Calculated properties

When an O atom (neighbours Ga at 2.12 Å (which has 5 O), In at 2.12 Å (6 O), In at 2.17 Å (5 O), In at 2.18 Å (4 O); 3.75 Å from the defect) at an O vacancy holding one H (charge 0; as H on metal; the missing O was bonded to 4 In; nearest metals In at 2.1 Å, In at 2.2 Å, In at 2.6 Å, In at 2.7 Å and Ga at 3.6 Å) in amorphous InGaZnO4 of low density (5.53 g/cm³) is calculated with HSE06 on r²SCAN geometries (remark: a learned potential made the glass; this form is never the stable one in HSE06), the net s spin on the atom (in its PAW sphere) is 0.004 electrons and the net p spin on the atom (in its PAW sphere) is 0.051 electrons.